Computed values

[DFT (r2SCAN)] amorphous multicomponent oxide with In, Ga and Zn cations in a mole ratio of 4:1:1, Ga atom (bonded to 4 O; 3.74 Å from the defect) at interstitial H (charge +1; as a hydroxyl; nearest metals Zn at 2.3 Å, In at 2.6 Å, Ga at 2.7 Å, In at 2.7 Å and In at 2.9 Å) (remark: not checked against measurements; a learned potential made the glass; includes a lasting rearrangement of the glass; without the cell's charged background, about 0.2 eV higher per unit of positive charge; with the core hole its sign may differ): ΔEB(Ga 1s, initial state) with respect to the pristine-film Ga average = -0.26 eV, initial-state Ga 1s core-level shift (CLS) from the same atom's binding energy in the pristine structure = 0.04 eV
[ωB97X-D3(BJ)] gaseous ReCl5: molecular dipole moment = 0.01 D